Simulation summary

At the SevenNet-0 (machine-learned potential) level, Co₅Mo (space group Cmmm) shows a lowest zone-centre optic mode frequency (negative when imaginary) of 143.7 cm-1. At the hybrid DFT (HSE06) level, GaTi₇N₂ (space group Fm-3m) shows a lowest zone-centre optic mode frequency (negative when imaginary) of 104.9 cm-1. According to DFT (PBEsol), chalcopyrite LiInTe2 (space group I-42d) has a lowest zone-centre optic mode frequency (negative when imaginary) of 38.31 cm-1, a one-third of the trace of the high-frequency dielectric tensor of 7.346 and a mean long-wavelength refractive index of 2.710. According to DFT (PBEsol), MgLaPS (space group R-3m) has a lowest zone-centre optic mode frequency (negative when imaginary) of 68.63 cm-1. According to hybrid DFT (HSE06), MgBa₅ (space group P-62m) has a lowest zone-centre optic mode frequency (negative when imaginary) of 27.78 cm-1. According to DFT (PBEsol), cubic BaSi₂ (+1.5% biaxial strain parallel to (001), zero out-of-plane strain) has a lowest zone-centre optic mode frequency (negative when imaginary) of 52.68 cm-1. According to PET-OMat-S (machine-learned potential), Sn₅Ru₆P (space group Immm) has a lowest zone-centre optic mode frequency (negative when imaginary) of -107.8 cm-1. According to MACE-MPA-0 (machine-learned potential), LiInPb2O6 (space group P-31m) has a lowest zone-centre optic mode frequency (negative when imaginary) of 47.37 cm-1. According to PET-OMat-S+D3(BJ) (machine-learned potential), ScAgSeTe (space group R3m) has a lowest zone-centre optic mode frequency (negative when imaginary) of 60.41 cm-1. According to PET-OMat-S (machine-learned potential), ordered LaP₀.₈Sb₀.₂ (space group C2/m) has a lowest zone-centre optic mode frequency (negative when imaginary) of 68.16 cm-1. According to PET-OMat-S (machine-learned potential), V₂Ti₅ (space group R-3m) has a lowest zone-centre optic mode frequency (negative when imaginary) of 64.71 cm-1. According to DFT (PBEsol), Y₂ZnGeN₄ (space group I-42m) has a lowest zone-centre optic mode frequency (negative when imaginary) of 142.9 cm-1.